Computed values

1. wurtzite-structure AlN containing 16.7 at.% zinc and 16.7 at.% zirconium relative to total cations, (0001) film at +3% biaxial strain, one quasi-random Al32Zn8Zr8N48 cell, lowest unconstrained path found for polarization reversal in 48 formula units: r2SCAN+rVV10 (remark: not checked against measurements) energy barrier to polarisation reversal, ΔEb 57.4 meV per formula unit